First-principles data

| crystal | space group | case | theory | remark | result |
|---|---|---|---|---|---|
| AlCuMg14O16 | Pmmm | at 300 K | r2SCAN | - | median mean free path of heat-carrying phonons 54 nm; thermal-conductivity-weighted median phonon group velocity 5.2 km/s; median τ of heat-carrying phonons 9.4 ps |
| half-Heusler NiSbTb | - | conduction electrons | r2SCAN + SOC | The undoped crystal's own electrons and holes change the coefficient by 10 μV/K or more up to 10¹⁹ per cm³ at 600 K and up to 10²⁰ at 900 K, and the second set's often at heavier doping and lower temperature too. Those values, of which some even have their sign reversed, hang on the gap, and on giving electrons and holes the same relaxation time. In the DFT code and without spin-orbit coupling, HSE06 gives these bands a gap of 0.47 eV | S (900 K, doping 1e+18 cm⁻³) 11 uV/K; S (900 K, doping 1e+19 cm⁻³) -88 uV/K; S (900 K, doping 1e+20 cm⁻³) -308 uV/K; S (900 K, doping 1e+21 cm⁻³) -148 uV/K |
| Sr3P3N7 | P2/c | at 300 K | r2SCAN | - | median group speed of heat-carrying modes in the direction of poorest heat conduction 2.3 km/s; median heat-carrier lifetime in the least thermally conductive direction 15 ps |
| AgMnCr4S8 | F-43m | - | r2SCAN | - | volume 18.6 Å^3/atom |